Computed values

With MACE-MPA-0 (machine-learned potential), we obtain for Pd₄P (I4₁/a, #88) an average volume per atom of 15.2 Å³/atom.